DFT results

near-interface O vacancy in the nitrided SiO2/4H-SiC system on the polar (0001) and (000-1) faces, 0.6 Å into the amorphous SiO2 from interface 2, the C face, (000-1), of 4H-SiC against nitrided SiO2, total charge 0, reaction: Si-C + H2O → Si-OH + H-C | r2SCAN+rVV10 (remark: one path at one site in one model; an end point may not be fully relaxed; may include a change elsewhere in the stack; the path dips below its start; not checked against measurements) | forward activation energy: 0.79 eV | reaction energy: -1.16 eV